DFT results

LAK on r2SCAN geometries gives an O atom (bonded to 3 In and 1 Zn; 2.89 Å from the defect) at an O vacancy holding two H (charge 0; as two H on metals; the missing O was bonded to 1 In and 2 Zn; nearest metals Zn at 2.2 Å, In at 2.2 Å, Zn at 2.4 Å, In at 2.9 Å and Zn at 3.2 Å) in amorphous In-Ga-Zn oxide (In:Ga:Zn = 2:1:3) (remark: such values missed their lab check; a learned potential made the glass) an oxygen-17 quadrupolar coupling C_Q of 2.79 MHz. r²SCAN predicts that an O atom (bonded to 2 In and 2 Zn at 1.96 to 2.32 Å) in amorphous InGaZnO4 of low density (4.75 g/cm³) (defect-free, quenched sample 3) (remark: such values missed their lab check; a learned potential made the glass) has an oxygen-17 quadrupolar coupling C_Q of 2.28 MHz and an electric field gradient asymmetry parameter of 0.11. HSE06 on r2SCAN geometries predicts that an O atom (bonded to 3 In and 1 Zn; 3.32 Å from the defect) at an O vacancy holding one H (charge -1; as H on metal; the missing O was bonded to 2 In and 1 Zn; nearest metals In at 1.9 Å, Zn at 2.1 Å, In at 2.2 Å, In at 3.2 Å and Zn at 3.6 Å) in amorphous In-Zn oxide (In:Zn = 1:1) (remark: such values missed their lab check; a learned potential made the glass; the structure isn't a minimum in HSE06; it may ionize in a larger cell; metals trap two of the electrons, and in HSE06 such forms are almost never as stable as charge +1) has an oxygen-17 quadrupolar coupling C_Q of -2.84 MHz. LAK on r2SCAN geometries predicts that an O atom (bonded to 2 In and 1 Zn at 1.90 to 2.15 Å) in amorphous In-Zn-O with In:Zn = 2:1 (defect-free, quenched sample 2) (remark: such values missed their lab check; a learned potential made the glass) has an oxygen-17 quadrupolar coupling C_Q of 4.44 MHz. HSE06 on r2SCAN geometries predicts that an O atom (bonded to 3 Ga; 2.86 Å from the defect) at an O vacancy (charge +2; the missing O was bonded to 3 Ga; nearest metals Ga at 2.5 Å, Ga at 2.7 Å, Ga at 3.3 Å, Zn at 3.3 Å and Zn at 3.4 Å) in amorphous oxide with a metal composition of In:Ga:Zn = 1:2:1 (remark: such values missed their lab check; a learned potential made the glass; includes a lasting rearrangement of the glass) has an oxygen-17 quadrupolar coupling C_Q of 4.93 MHz. r2SCAN with semicore states gives an O atom (bonded to 1 In, 1 Ga and 1 Zn at 1.92 to 2.04 Å) in amorphous oxide with a metal composition of In:Ga:Zn = 2:1:2 (defect-free, quenched sample 2) (remark: such values missed their lab check; a learned potential made the glass) an oxygen-17 quadrupolar coupling C_Q of 2.92 MHz. r²SCAN gives an O atom (bonded to 1 In, 1 Ga and 1 Zn at 1.78 to 2.08 Å) in amorphous oxide with a metal composition of In:Ga:Zn = 1:3:6 (defect-free, quenched sample 2) (remark: such values missed their lab check; a learned potential made the glass) an oxygen-17 quadrupolar coupling C_Q of 5.30 MHz and an electric field gradient asymmetry parameter of 0.31. HSE06 on r2SCAN geometries gives an O atom (bonded to 2 In and 1 Ga; 3.45 Å from the defect) at interstitial H (charge -1; as a hydroxyl; nearest metals In at 2.7 Å, In at 2.8 Å, In at 2.9 Å, Ga at 2.9 Å and Zn at 3.1 Å) in amorphous oxide with a metal composition of In:Ga:Zn = 3:1:1 (remark: such values missed their lab check; a learned potential made the glass; it may ionize in a larger cell; metals trap two of the electrons, and in HSE06 such forms are almost never as stable as charge +1; includes a lasting rearrangement of the glass) an oxygen-17 quadrupolar coupling C_Q of 5.87 MHz. LAK on r2SCAN geometries predicts that an O atom (bonded to 1 Ga and 2 Zn; 2.77 Å from the defect) at an O vacancy holding one H (charge +1; as H on metal; the missing O was bonded to 2 In and 2 Zn; nearest metals Zn at 1.9 Å, In at 2.1 Å, In at 2.9 Å, Zn at 3.1 Å and Ga at 3.1 Å) in amorphous In-Ga-Zn oxide (In:Ga:Zn = 3:1:2) (remark: such values missed their lab check; a learned potential made the glass) has an oxygen-17 quadrupolar coupling C_Q of -4.35 MHz. HSE06 on r2SCAN geometries predicts that an O atom (bonded to 1 In, 1 Ga and 2 Zn; 2.93 Å from the defect) at an O vacancy holding two H (charge +2; as one H on metal and a hydroxyl; the missing O was bonded to 1 Ga and 3 Zn; nearest metals Ga at 1.7 Å, Zn at 2.1 Å, Zn at 2.2 Å, Zn at 2.7 Å and Ga at 3.0 Å) in amorphous oxide with a metal composition of In:Ga:Zn = 1:3:2 (remark: such values missed their lab check; a learned potential made the glass; includes a lasting rearrangement of the glass) has an oxygen-17 quadrupolar coupling C_Q of -3.06 MHz. LAK on r2SCAN geometries predicts that an O atom (bonded to 3 In and 1 Ga; 3.51 Å from the defect) at interstitial H (charge -1; as H on metal; nearest metals In at 1.8 Å, In at 2.0 Å, Ga at 2.8 Å, In at 3.0 Å and Ga at 3.7 Å) in amorphous In-Ga-O with In:Ga = 3:1 (remark: such values missed their lab check; a learned potential made the glass; usually not the lowest form at this charge) has an oxygen-17 quadrupolar coupling C_Q of 1.83 MHz. r²SCAN predicts that an O atom (bonded to 1 In and 3 Zn at 1.95 to 2.13 Å) in amorphous oxide with a metal composition of In:Ga:Zn = 5:1:6 (defect-free, quenched sample 1) (remark: such values missed their lab check; a learned potential made the glass) has an oxygen-17 quadrupolar coupling C_Q of -3.02 MHz and an electric field gradient asymmetry parameter of 0.76.